Calculated properties

rVV10 gives a neutral gallium vacancy defect (site 1 of 4) in trigonal Ga4TeS3 (P3m1, #156) (32-atom simulation cell) (remark: doubtful) a total spin moment ms of the cell of 0.223 μB and a largest local magnetic moment (spin contribution) of 0.029 μB.

r2SCAN+SOC predicts that the (11-20) surface plane of hexagonal Hf4InC2As (P-6m2, #187) (5.0 Å slab) has a near-Fermi-level density of states (DOS, window half-width ≈ 0.2 eV) of 0.513 states/eV per atom.

r2SCAN predicts that substitutional silver on the copper site in rhombohedral TiNb3Co7Cu (R3m, #160) (substitution level 1/4) has a substitution energy E_sub of 1.6 eV.

r2SCAN gives the (010) surface plane of orthorhombic Pd5NiGeSi2 (Amm2, #38) (11.3 Å slab) an E_vac − EF of 4.7 eV.